Calculated properties

According to r2SCAN+rVV10, In<sub>4</sub>Se<sub>3</sub>S (space group Pm, #6) has a hole mass (harmonic mean over directions) of 0.243 m_e.